Calculated properties

Q: What does DD-r²SCAN give for the point defect C_O in monoclinic Ga2O3 (on the O site with 3 Ga neighbours at a mean 1.91 Å, net spin 1 μB at charge +3 and 0 μB at charge +2, in a metastable form at charge +2) (remark: it has rearranged away from the named sites; one charge is never the lowest (negative U); the host also self-traps holes; such barriers missed their lab check, and real ones can be far lower)?
A: The ΔE_b for hole capture, q = +2 (classical, from potential energy curves along the configuration coordinate) is 0.76 eV and the Marcus barrier height for hole trapping at the defect with charge +2 is 0.37 eV.

Task: estimate the PBE0-D3(BJ)/SMD//B3LYP-D4 with no outer waters result for the aqueous conversion of [Fe(CH3N5)(OH)2(H2O)3]⁺ (distorted octahedral, sextet, ligand bound by 1 ring N, protonated at ring N) to [Fe(CH3N5)(OH)2(H2O)2]⁺ (square pyramidal, sextet, ligand bound by 1 ring N, protonated at ring N) (balanced by liquid water; ligand, in any protonation state: 5-aminotetrazolate) (remark: not checked against measurements).
Answer: standard Gibbs energy change (ΔG°, 25 °C) 5.2 kJ/mol

Task: estimate the ωB97M-V//r²SCAN+rVV10 result for the reaction O-Hf(NEtMe)3* + AcOH → O-Hf(NEtMe)2(OAc)* + HNEtMe (co-reactant's ligand exchange; following O-H* + Hf(NEtMe)4 → O-Hf(NEtMe)3* + HNEtMe; the grafted Hf is bonded to one O and one OH of the surface) on low-cristobalite SiO2(101) with 4.9 single silanol groups per square nanometre (1.63 nm² cell) (remark: r2SCAN+rVV10 missed its lab check on barriers; a higher saddle may lie on the way; the saddle may be that of another motion).
Answer: surface reaction barrier from the adsorbed reactant, E_act 0.65 eV and transition-state energy relative to the separated reactants -0.20 eV

Task: estimate the r²SCAN+rVV10 result for aniline adsorbed on amorphous Ta2O5 surface with an OH density of 4.7 nm⁻² (1.27 nm² cell) (remark: one patch of a glass that a learned potential made; the slab has a lower form).
Answer: minimum interatomic distance between N of the adsorbed molecule and Ta of the substrate surface 2.40 Å, minimum interatomic distance between H of the adsorbed molecule and O of the substrate surface 2.25 Å, largest N-C bond stretch on adsorption 3 % and q_Bader of the adsorbed molecule 0.12 e